Computed values

crystal  space group  method  mean atomic volume [Å³ per atom]
In7BP6As2  Pm  DFT-PBE  25.3